Calculated properties

| Compound | Symmetry | Case | measured | Theory | Remark | Net magnetic moment [μB/atom] |
|---|---|---|---|---|---|---|
| Heusler MnFe<sub>2</sub>Si | - | +1.2% shear deformation between [110] and [001] | unstrained MnFe2Si (L2_1, Fm-3m): saturation moment per atom 0.583 μB | MS2 | - | 0.8 |
| MnSbO<sub>2</sub>I | No. 11 | - | - | r2SCAN0 | not the ground state | 1.0 |
| MnFe2Ga3 | Cmmm | - | - | r2SCAN+rVV10 | - | 0.0 |
| CrAl<sub>2</sub>ScN | No. 123 | - | - | PBEsol | doubtful | 0.1 |
| monoclinic wolframite-type CuWO4 | P2/c | - | - | LDA | not the ground state | 0.1 |
| CoPt<sub>2</sub>Cu | No. 123 | - | - | PBEsol | - | 0.6 |
| VSn<sub>2</sub>Se<sub>4</sub>Te<sub>2</sub> | No. 12 | at the lattice parameters of VPt<sub>2</sub>Se<sub>4</sub>Te<sub>2</sub> | - | rVV10 | - | 0.2 |
| TiAl<sub>5</sub> | No. 182 | - | - | AM05 | - | 0.0 |